Computed values

r²SCAN+rVV10 gives Sr2Hg2Nb3O10 (I4/mmm) a transparency bandwidth above the lowest plasmon energy of 0.74 eV, a hyperbolic bandwidth of 1.20 eV, a C* of 6, a CIE 1976 lightness (L*) of 40, an a* of -2 and a CIE 1976 colour parameter b* of -6.
r²SCAN+rVV10 predicts that Pd$_{4}$Mg$_{4}$Li$_{2}$GeSb$_{3}$ (Cmm2, #35) has a transparency bandwidth above the lowest plasmon energy of 0.00 eV, a hyperbolic bandwidth of 0.00 eV, a C* of 25, a CIE 1976 lightness (L*) of 55, an a* of -12 and a CIE 1976 colour parameter b* of -22.
r²SCAN gives RhAlSr$_{2}$O$_{6}$ (P6$_{3}$/mmc, #194) a transparency bandwidth above the lowest plasmon energy of 0.00 eV, a hyperbolic bandwidth of 0.00 eV, a C* of 14, a CIE 1976 lightness (L*) of 39, an a* of 12 and a CIE 1976 colour parameter b* of -8.
r²SCAN predicts that NbY$_{4}$N$_{5}$ (C2/m, #12) has a transparency bandwidth above the lowest plasmon energy of 0.00 eV, a hyperbolic bandwidth of 0.00 eV, a C* of 20, a CIE 1976 lightness (L*) of 48, an a* of 18 and a CIE 1976 colour parameter b* of -8.
r²SCAN predicts that GaIn$_{2}$BiO$_{5}$ (P$\bar{6}$m2, #187) has a transparency bandwidth above the lowest plasmon energy of 0.08 eV, a hyperbolic bandwidth of 0.87 eV, a C* of 22, a CIE 1976 lightness (L*) of 53, an a* of 10 and a CIE 1976 colour parameter b* of -20.
r²SCAN gives Ti$_{3}$MgN$_{4}$ (R$\bar{3}$m, #166) a transparency bandwidth above the lowest plasmon energy of 0.00 eV, a hyperbolic bandwidth of 0.40 eV, a C* of 15, a CIE 1976 lightness (L*) of 50, an a* of 14 and a CIE 1976 colour parameter b* of -5.
r²SCAN predicts that LaSe$_{2}$ (lanthanum diselenide) (P4/nmm, #129) has a transparency bandwidth above the lowest plasmon energy of 0.00 eV, a hyperbolic bandwidth of 1.67 eV, a C* of 26, a CIE 1976 lightness (L*) of 54, an a* of 26 and a CIE 1976 colour parameter b* of 3.
r²SCAN gives Ir$_{2}$RbB$_{2}$ (I4/mmm, #139) a transparency bandwidth above the lowest plasmon energy of 0.01 eV, a hyperbolic bandwidth of 0.70 eV, a C* of 11, a CIE 1976 lightness (L*) of 61, an a* of -4 and a CIE 1976 colour parameter b* of 10.
r²SCAN+rVV10 gives TaHg$_{4}$Bi$_{2}$F$_{12}$ (P1, #1) a transparency bandwidth above the lowest plasmon energy of 2.12 eV, a hyperbolic bandwidth of 2.73 eV, a C* of 15, a CIE 1976 lightness (L*) of 73, an a* of -1 and a CIE 1976 colour parameter b* of 15.
r²SCAN predicts that TaSr$_{4}$O$_{6}$ (I4/mcm, #140) has a transparency bandwidth above the lowest plasmon energy of 2.82 eV, a hyperbolic bandwidth of 0.59 eV, a C* of 16, a CIE 1976 lightness (L*) of 21, an a* of -3 and a CIE 1976 colour parameter b* of -15.
r²SCAN gives GaFeCo$_{2}$ (Fm$\bar{3}$m, #225) a transparency bandwidth above the lowest plasmon energy of 0.00 eV, a hyperbolic bandwidth of 0.00 eV, a C* of 15, a CIE 1976 lightness (L*) of 86, an a* of -10 and a CIE 1976 colour parameter b* of 12.
r²SCAN+rVV10 predicts that NdHf3S6 (C2/m) has a transparency bandwidth above the lowest plasmon energy of 0.00 eV, a hyperbolic bandwidth of 0.78 eV, a C* of 16, a CIE 1976 lightness (L*) of 48, an a* of 13 and a CIE 1976 colour parameter b* of -10.